Calculated properties

r2SCAN-D4//rev-vdW-DF2 gives solid Ti(C5H4Me)2Cl2 (molecular crystal, space group Pnma, 4 formula units per primitive cell, hypothetical packing copied from the Hf analogue) (remark: the same calculation in rev-vdW-DF2 missed its lab check on differences between like compounds) a static sublimation energy (no vibrations) of 111.8 kJ/mol, a sublimation enthalpy at 298 K (estimated as the static energy minus 2RT) of 106.8 kJ/mol and a D4 dispersion part of the static sublimation energy of 59.2 kJ/mol.